DFT results

Ca4MnO5 in No. 166, element: O / r²SCAN+U / energy of a vacancy of O in a face: 5.63 eV
Sr2CdWO6 in No. 14 / DFT-r2SCAN / energy of a vacancy of O in a face: 3.08 eV
CoV3O8 in Iba2 / r²SCAN+U / energy of a vacancy of O in a face: 3.54 eV
BiTa7O19 in No. 188 / DFT-r2SCAN / energy of a vacancy of O in a face: 4.10 eV
CaFe3Ti4O12 in No. 204 / r²SCAN+U / energy of a vacancy of O in a face: 5.05 eV
MnV2O5 in No. 63, element: O / r²SCAN+U / energy of a vacancy of O in a face: 3.44 eV
thortveitite-type Cd2V2O7 / DFT-r2SCAN / energy of a vacancy of O in a face: 3.99 eV
AgFeV2O7 in No. 2 / r²SCAN+U / energy of a vacancy of O in a face: 2.22 eV
Li2VO3 in No. 63, element: O / r²SCAN+U / energy of a vacancy of O in a face: 5.48 eV
Ca3Mn2O7 in No. 36, element: O / DFT-r2SCAN / energy of a vacancy of O in a face: 3.15 eV
Ca2GeO4 in Pnma / DFT-r2SCAN / energy of a vacancy of O in a face: 4.00 eV
CaMn2O4 in Pbcm / r²SCAN+U / energy of a vacancy of O in a face: 3.93 eV
BiCoO(PO4) in No. 14 / r²SCAN+U / energy of a vacancy of O in a face: 3.78 eV
Li3FeAl2O6 in No. 12 / DFT-r2SCAN / energy of a vacancy of O in a face: 4.04 eV
ScMoO4 in No. 60 / DFT-r2SCAN / energy of a vacancy of O in a face: 4.49 eV
AgV2O6 in No. 2 / r²SCAN+U / energy of a vacancy of O in a face: -0.43 eV